At the r²SCAN level, orthorhombic La₂Mg₄RhCu intermetallic [No. 38] shows a shear elastic modulus of 24.1 GPa, a Young modulus of 62.5 GPa, a Poisson's ratio σ of 0.30, a calculated density of 4.84 g/cc, a bulk modulus of 51.1 GPa and an A^U of 1.9.